Simulation summary

1. Pt(PF3)4 adsorbed on Si-terminated PtSi(011) (axes b < a < c): r²SCAN+rVV10//rev-vdW-DF2 (remark: the same calculation in rev-vdW-DF2 missed its lab check) adsorption energy (negative values indicate binding) -0.66 eV, formation energy taking Pt(s), HF(g), PH3(g) and H2(g) as the reference states -8.75 eV
2. amorphous HfO2 with 6.7 F per nm², with adsorbed TiCl4, 0.84 intact molecules per nm²: RPBE-D3//r²SCAN+rVV10 (remark: not checked against measurements; one small patch, and a learned potential made the glass; the surface is metastable, as it has a lower form; a bond of the surface opens) E_ads (negative for stable adsorption) -0.66 eV
3. Ni(EtCp)2 adsorbed on α-cristobalite SiO2(101) with 4.9 single silanols per nm², coverage 0.61 per nm², intact: HSE06-D3//r²SCAN+rVV10 (remark: the same calculation in r2SCAN+rVV10 missed its lab check) E_ads (negative for stable adsorption) -0.97 eV
4. NH2 adsorbed on bare Ti(0001), coverage 0.84 per nm², intact: RPBE (remark: the same calculation in r2SCAN+rVV10 missed its lab check; the slab's magnetism is unchecked; at best metastable, as a reacted form is lower in r2SCAN+rVV10) E_ads (negative for stable adsorption) -3.67 eV
5. NMe3 adsorbed on bare Mo(110), 0.89 intact molecules per nm²: vdW-DF2 (remark: the same calculation in r2SCAN+rVV10 missed its lab check) E_ads (negative for stable adsorption) -0.84 eV
6. Cl2 adsorbed on hydroxylated rutile SnO2(110), with 4.7 terminal OH and 4.7 bridging OH per nm², 0.78 intact molecules per nm²: ωB97M-V//r²SCAN+rVV10 (remark: not checked against measurements; depends on the slab's thickness) E_ads (negative for stable adsorption) -0.31 eV
7. SiHF3 adsorbed on the Ir (211) facet: optB88-vdW//rev-vdW-DF2 (remark: the same calculation in rev-vdW-DF2 missed its lab check) adsorption energy (negative values indicate binding) -0.34 eV, formation energy (gas-phase references: HF, SiH4, H2) -4.41 eV
8. TaF3 on Si-terminated TaSi2(10-12): optB88-vdW//rev-vdW-DF2 (remark: the same calculation in rev-vdW-DF2 missed its lab check; some starts fell apart, so it may be short-lived) adsorption energy (negative values indicate binding) -3.03 eV, formation energy E_f with respect to solid tantalum and gaseous HF and H2 -3.99 eV
9. HNMe2 adsorbed on a free monolayer of h-BN, coverage 0.74 per nm², intact: rev-vdW-DF2//r²SCAN+rVV10 (remark: not checked against measurements) E_ads (negative for stable adsorption) -0.31 eV
10. clean alpha-phase Al2O3(0001) substrate after GeCl4 adsorption, 0.73 intact molecules per nm²: rev-vdW-DF2//r²SCAN+rVV10 (remark: not checked against measurements; at best metastable, as a reacted form is lower in r2SCAN+rVV10) E_ads (negative for stable adsorption) -0.66 eV
11. H2 on fluorinated β-Ga2O3(010) (2.9 terminal F and 8.7 bridging F per nm²), 0.73 intact molecules per nm²: rev-vdW-DF2//r²SCAN+rVV10 (remark: not checked against measurements; the surface is metastable, as it has a lower form) E_ads (negative for stable adsorption) -0.17 eV
12. HCN/Cu(111), clean surface, 1.14 intact molecules per nm²: rev-vdW-DF2 (remark: the same calculation in r2SCAN+rVV10 missed its lab check) E_ads (negative for stable adsorption) -0.34 eV
13. SiCl4 adsorbed on bare Si(111), with adatoms and rest atoms (2×2), coverage 0.65 per nm², intact: rev-vdW-DF2//r²SCAN+rVV10 (remark: the same calculation in r2SCAN+rVV10 missed its lab check; at best metastable, as a reacted form is lower in r2SCAN+rVV10) E_ads (negative for stable adsorption) -0.49 eV
14. NiCp2 adsorbed on bare anatase TiO2(101), coverage 0.86 per nm², intact: RPBE-D3//r²SCAN+rVV10 (remark: not checked against measurements; the gap nearly closes, so it's sensitive to the cell and method) E_ads (negative for stable adsorption) -0.70 eV
15. atom of chlorine adsorbed on SH- and H-functionalized Ge(100)-2×1 (one of each on every dimer, SH groups aligned on the same side of the row), θ = 0.78 nm⁻²: rev-vdW-DF2//r²SCAN+rVV10 (remark: not checked against measurements; a self-trapped state could be lower; the gap nearly closes, so it's sensitive to the cell and method) E_ads (negative for stable adsorption) -2.14 eV, E(adsorbate/surface) − E(surface) − ½E(Cl2) -0.72 eV
16. CH3 adsorbed on the Ru (10-11) facet: RPBE//rev-vdW-DF2 (remark: the same calculation in rev-vdW-DF2 missed its lab check) adsorption energy (negative values indicate binding) -1.96 eV, E_f (vs. CH4(g), H2(g)) 0.42 eV